Computed values

Within revPBE+D3, chalcopyrite cadmium tin phosphide (I-42d) is found to have an electronic permittivity of 11.9. In experiments on it, the electronic permittivity is 10 (chalcopyrite).
Within DFT (r2SCAN), scheelite-type calcium molybdate (structure relaxed with r2SCAN+rVV10) is found to have an electronic permittivity of 3.80.
olivine-type beryllium aluminate was studied in RPBE, where its electronic permittivity equals 3.19.
Within BLYP, monoclinic CaCuP2O7 (P2_1/c) is found to have an electronic permittivity of 3.52.
Within RPBE, triclinic silver dimolybdate (remark: it relaxed far from the starting structure) is found to have an electronic permittivity of 2.85.
Within DFT-PBEsol, monoclinic MgGa2S4 (magnesium thiogallate) (C2/c) (based on the r2SCAN crystal structure) (remark: on the structure from r²SCAN) is found to have an electronic permittivity of 5.76.
Within BLYP, rutile-type zinc fluoride is found to have an electronic permittivity of 2.55.
tetragonal KIO4 (potassium periodate) (I4_1/a) was studied in r2SCAN0, where its electronic permittivity equals 2.48.
hexagonal CaTa4O11 (P6_322) was studied in r2SCAN+D3, where its electronic permittivity equals 4.74.
Within PBE+D3, double perovskite barium gadolinium niobate (I4/m) is found to have an electronic permittivity of 4.98.
Within revPBE, trigonal Ba5Ta4O15 (P-3m1) is found to have an electronic permittivity of 4.64.
Be2SiO4 (R-3) was studied in RPBE, where its electronic permittivity equals 2.86.
fluorite-type strontium chloride (structure relaxed with r2SCAN+rVV10) was studied in r2SCAN+rVV10 with independent particles and r2SCAN+rVV10's gap, where its electronic permittivity equals 3.03. In experiments on it, the electronic permittivity is 2.72 (fluorite, low temperature).
Within PBE0, olivine lithium iron phosphate is found to have an electronic permittivity of 2.90.
KCl (potassium chloride) was studied in PBE0, where its electronic permittivity equals 2.19. In the lab, it shows an electronic permittivity of 2.13 (NaCl type).
ilmenite nickel titanate was studied in PBE0, where its electronic permittivity equals 5.05.
Within DFT (LDA), monoclinic Ba(N3)2 (barium azide) (P2_1/m) is found to have an electronic permittivity of 3.31.
Within DFT-PBE, stibiocolumbite (NbSbO4) is found to have an electronic permittivity of 5.89.
Within PBE0, double perovskite strontium yttrium tantalate is found to have an electronic permittivity of 3.82.
Within HSEsol, ZrTe3O8 (Ia-3) is found to have an electronic permittivity of 4.13.
Within BLYP, tetragonal potassium azide is found to have an electronic permittivity of 2.41. Experiment gives it an electronic permittivity of 2.3.
Within HSE06+D3, inverse perovskite lithium barium fluoride is found to have an electronic permittivity of 2.47.
CaWO4 (I41/a) was studied in HSE06+D3, where its electronic permittivity equals 3.48. As measured, it has an electronic permittivity of 3.5 (single crystal, along c).
Within DFT (r2SCAN), KTP-type potassium titanyl arsenate (structure relaxed with r2SCAN+D4) is found to have an electronic permittivity of 3.52.